DFT results

compound; symmetry; system; method; remark; result
gas-phase reaction Al(CH3CH(CH3)O)(CH3)2 + Si(O)(OSiH3)2 → Al(OSi(OSiH3)2(OCH(CH3)2))(CH3)2; -; "second reactant: a molecular model of a silanone, which is an Si=O; surface modeled: silica"; ωB97X-D3(BJ); "the new group bends back onto the metal, which a surface may not allow; the bond is only partly broken in the product"; "d(Al–O) of the broken bond in the product 1.99 angstrom; residual Al···O Mayer bond order in the product after cleavage of that bond 0.40; BO_Mayer(Al–O) of the new bond in the product 0.82; BO_Mayer(Si–O) of the new bond in the product 0.86"
trimolybdenum silicide; Pm-3n; isolated [100] nanowire with a diameter of 0.96 nm, made, Mo18Si6 per period, 24 atoms in total; r²SCAN; magnetic here, unlike the bulk, perhaps spuriously; density of states at the Fermi level 0.531 states/(eV atom)
Ge(100)-(2×1):H with one H per dimer atom; -; etch step (*Ge)2(*GeH)Ge• + NF3(g) → (*Ge)2(*GeH)GeF + NF2(g) (the dangling bond taking F from NF3), periodic slab with a lateral area of 1.28 nm²; HSE06-D3(BJ)//r2SCAN+rVV10 with a ωB97M-V cluster correction; "r2SCAN+rVV10 missed its lab check on barriers; semilocal DFT tends to lower or remove radicals' barriers"; "Ea (from the adsorbed state) 0.44 eV; ΔE‡ measured from the separated reactants 0.31 eV; reverse activation barrier with respect to the adsorbed final state 2.74 eV; overall barrier height (greatest energy of any state above any preceding one, desorption steps included) 0.44 eV"
wurtzite aluminium nitride; -; nearest-neighbor N_i–Ga_Al pair, charge +2, spin 1/2, about C1 symmetry, nucleus: N with 1 N at 1.18 Å and 1 Al at 1.94 Å, part of the defect and with the most spin; DD-PBE0 on HSE06 geometries; -; "¹⁴N isotropic hyperfine coupling constant 19.2 MHz; dipolar hyperfine coupling T of ¹⁴N (A∥ = A_iso + 2T) 32.5 MHz; quadrupolar coupling constant CQ for nitrogen-14 5.10 MHz; atomic spin population (Voronoi partitioning) 0.569 electrons"
In_Si defect near the interface between amorphous SiO2 and the amorphous InGaZnO4 beneath it; -; distance to interface 1 = 5.5 Å, in a-SiO2, O coordination number 4; HSE06; one site in one model; "net magnetic moment (spin only) in charge state +1 0.00 μB; shortest bond length of the In atom, to O, charge state +1 1.882 angstrom; intrinsic atomic orbital (IAO) partial charge of In in charge state +1 1.45 e"
gas-phase formation of MoBr3I and SiH2BrI from MoBr4 and SiH2I2 via ligand exchange; -; -; transition-state theory with Eckart tunneling on PBE0-D3(BJ)//ωB97X-D3(BJ); not checked against measurements; "log10 of the high-pressure-limit rate constant (cm³ molecule⁻¹ s⁻¹) at 100 °C -23.0; log10 of the high-pressure-limit rate constant (cm³ molecule⁻¹ s⁻¹) at 200 °C -21.3; log10 of the high-pressure-limit rate constant (cm³ molecule⁻¹ s⁻¹) at 300 °C -20.2; log10 of the high-pressure-limit rate constant (cm³ molecule⁻¹ s⁻¹) at 400 °C -19.4"
wurtzite AlN with Ga on 4.17% of the cation sites and La on 4.17% of the cation sites; -; stress-free, one quasi-random Al44Ga2La2N48 cell, lowest unconstrained path found for polarization reversal in 48 formula units; PBEsol; not checked against measurements; barrier height for polarization switching 80.7 meV per formula unit
In-Ga-Zn oxide (amorphous, 2:1:3 metal atomic ratio); -; "O atom (neighbours Zn at 1.95 Å (which has 4 O), Zn at 1.99 Å (4 O), Zn at 2.05 Å (4 O), Ga at 2.14 Å (4 O); 2.55 Å from the defect) at an O vacancy holding one H (charge +1; as H on metal; the missing O was bonded to 2 In, 1 Ga and 1 Zn; nearest metals Ga at 1.7 Å, In at 2.2 Å, In at 2.5 Å, Zn at 2.5 Å and Ga at 3.2 Å)"; r2SCAN ΔSCF; "not checked against measurements; a learned potential made the glass; without the cell's charged background, about 0.2 eV higher per unit of positive charge"; O 1s XPS binding energy shift vs. the mean over O atoms in the defect-free film 0.09 eV
Si(111), with one H on each top Si atom; -; ordered monolayer of the alkene C13H27N (Si-H* + R-CH=CH2 → Si-CH2CH2R*, R = 11-aminoundecyl), 3.91 molecules per nm², 2 per cell; optB88-vdW on rev-vdW-DF2 geometries; "this kind of calculation missed its lab check; such changes were mostly too negative"; Φ_coated − Φ_uncoated (step in E_vac at zero band bending) -1.52 eV
In-Ga-Zn oxide (amorphous, 1:1:4 metal atomic ratio); -; "O atom (bonded to 4 Zn; 2.98 Å from the defect) at interstitial H (charge +1; as a hydroxyl; nearest metals Zn at 2.4 Å, Ga at 2.4 Å, Zn at 2.6 Å, In at 2.7 Å and Ga at 2.8 Å)"; r²SCAN; "not checked against measurements; a learned potential made the glass; includes a lasting rearrangement of the glass; without the cell's charged background, about 0.2 eV higher per unit of positive charge; with the core hole its sign may differ"; "ΔEB(O 1s, initial state) with respect to the pristine-film O average 0.56 eV; ΔEB(O 1s, initial state) with respect to the same site in the defect-free cell 0.07 eV"
gas-phase dissociative ionization e⁻ + Te(NHMe)(NEtMe) → Te(NHMe)⁺ + NEtMe + 2 e⁻; -; -; r2SCAN-D4//ωB97X-D3(BJ); "not checked against measurements; a ground state's spin is unsure"; thermochemical threshold at 0 K 9.25 eV
gas-phase abstraction from Al(C2H5)3 by NH2 to form Al(C2H4)(C2H5)2 and NH3; -; -; PBE0-D3(BJ)//ωB97X-D3(BJ); "the same calculation in ωB97M-V missed its lab check on activation energies; the saddle lies below the separated products"; 298 K activation enthalpy for the doublet channel measured from the separated-reactant asymptote -111.8 kJ mol⁻¹